Computed values

Au3Cu (1 0 0) in Pmmn, 11.6 Å film by r²SCAN+SOC -> work function Φ 5.1 eV
Pt4Cu (10-11) in R-3m, 9.4 Å film by BEEF-vdW -> density of states within about 0.2 eV of the Fermi energy 1.396 states/eV per atom
Zr2Ta2WC5 in C2/m by optB88-vdW -> density of states within about 0.4 eV of the Fermi energy 0.285 states/eV per atom
ScTiN in Pnma by HSE06 -> density of states within about 0.4 eV of the Fermi energy 0.513 states/eV per atom
ordered SnS0.5SeTe0.5 in Imm2 by r2SCAN -> a 7.701 Å, b 8.024 Å, unit cell dimension c 10.94 Å
NbRuPt2 in P4/mmm, neutral Nb-on-Ru antisite, 32-atom cell by HISS -> density of states within about 0.4 eV of the Fermi energy 0.475 states/eV per atom
W5Mo3 in P4/mmm, (110) surface, 11.1 Å film by r²SCAN+SOC (remark: doubtful: it includes the strain energy of another functional's geometry) -> specific surface energy 3.4 J/m²
TiSiO4 (0 1 0) in Cmmm, 9.4 Å film by PBEsol -> EA 6.8 eV